Formula, Space group, System, Functional, Remark, Result
Ag4TeSe2, "P1, no. 1", -, HSE06, -, calculated band gap 0.86 eV
Th2YB6C3, "P6/mmm, no. 191", (10-11) surface plane, r2SCAN, -, surface energy 1.96 J/m²
Bi4Ti5, "I4/m, no. 87", -, r2SCAN+rVV10, -, formation energy -0.27 eV per atom
Ti3AlC, Pm-3m, -, r2SCAN, -, formation energy -0.67 eV per atom
tetragonal spinel Mn2CdO4, -, -, "PBEsol+DMFT at 600 K, paramagnetic", -, largest instantaneous local moment along one axis by DMFT 3.98 μB; paramagnet's largest lasting local moment along one axis by DMFT 3.91 μB; paramagnet's gap by DMFT 2.2 eV
ordered AlSb0.875P0.125, "F-43m, no. 216", (331) surface plane, r2SCAN, may be polar, surface energy 0.83 J/m²
AlFe6Ge, "R-3m, no. 166", -, r2SCAN, -, largest atomic moment 2.68 μB; magnetisation 1.78 T; size of the spin polarisation at Fermi level 62 %; lead of parallel spins over the best other order 29 meV per magnetic atom
Cu5Ba10O17, "P-1, no. 2", -, r2SCAN, -, density 6.24 g/cm³; energy above competing phases 40 meV/atom; cohesive energy 4.84 eV/atom; states at Fermi level 0.26 per eV per atom
Pd5Se2, "C2/c, no. 15", -, r2SCAN, -, bulk modulus 128 GPa
Mn4Sm3SrO12, "Pm, no. 6", -, r2SCAN, 4f moments left out, largest atomic moment 3.20 μB; magnetisation 0.77 T; size of the spin polarisation at Fermi level 100 %; lead of parallel spins over the best other order 68 meV per magnetic atom
high-temperature clinopyroxene CrLiSi2O6, -, -, r2SCAN+U, -, shear modulus 79 GPa; Young's modulus 198 GPa
Cu3SiO4, "Cmme, no. 67", -, r2SCAN, -, shear modulus 31 GPa; Young's modulus 85 GPa